The O vacancy (V_O) in CaSiO3-walstromite (Wyckoff 2i, at 0.41 0.38 0.41 in direct coordinates) was studied in r2SCAN with HSE06 band edges (remark: further charges may be stable), where its transition level above valence band (+2/0) equals 3.20 eV and its transition level below conduction band (+2/0) equals 3.39 eV.
Within DD-RSH-CAM, an As-for-Si substitution (As_Si) in chalcopyrite MgSiP2 in No. 122 is found to have a transition level above valence band (+1/0) of 1.89 eV and a transition level below conduction band (+1/0) of 0.29 eV.
A native Cl interstitial (Cl_i) in TaI2Cl3 in No. 2 was studied in HSE06, where its transition level above valence band (+1/0) equals 1.58 eV, its transition level below conduction band (+1/0) equals 0.86 eV, its transition level above valence band (0/-1) equals 1.66 eV and its transition level below conduction band (0/-1) equals 0.79 eV.
Within DD-RSH-CAM, a Mg-for-In substitution (Mg_In) in ordered In0.2Al0.8Sb in No. 44 is found to have a transition level above valence band (0/-1) of 0.03 eV and a transition level below conduction band (0/-1) of 1.59 eV.